Calculated properties

| formula | space group | method | formation energy from the elements [eV atom⁻¹] |
|---|---|---|---|
| Ga₂Mg₂S₂Se₃ | P3̄m1 | HSE06+D3(BJ) | -1.17 |
| Ba2OSe | P4/nmm | r2SCAN | -2.57 |
| F₂Li₂Pb₂STe | P4mm | rev-vdW-DF2 | -1.48 |
| Pt₂ScZn | P4/mmm | PBEsol | -0.95 |